{"formula": "OH-terminated α-cristobalite SiO2(101) bearing 4.9 single Si–OH groups per square nanometer", "case": "C atom (in C10H29N4Ta; bonded to N and 3 C) of reacted Ta(NtBu)(NMe2)3 (turned into C10H29N4Ta (with H2 from the slab, on O)), areal coverage of 0.61 per square nanometer", "xc": "r2SCAN on r2SCAN+rVV10 geometries", "remark": "other products may be lower", "ground-state q_Bader(C) [e]": 0.47, "Bader charge of C with the core hole (hole charge included) [e]": -0.66, "screening electrons gained by the adsorbate with the core hole (Bader count, which overstates charge transfer)": 0.09}